First-principles data

HSE06 gives a vacancy–hydrogen defect pair (V_O–H_i) in m-hafnium oxide (charge -2, spin 1/2, on the O site with 4 Hf at a mean 2.20 Å, about C1 symmetry, nucleus: Hf with 6 O at 2.06 to 2.26 Å, 3.38 Å from the atom with the most spin) (remark: hardly checked against measurements for such a metal; the orbital term is left out, and may be large; the isotropic part lacks core polarization) a smallest-magnitude principal value of the ¹⁷⁷Hf hyperfine tensor of 75.1 MHz, an intermediate-magnitude principal value of the ¹⁷⁷Hf hyperfine tensor of 80.4 MHz and a largest-magnitude principal value of the ¹⁷⁷Hf hyperfine tensor of 97.8 MHz.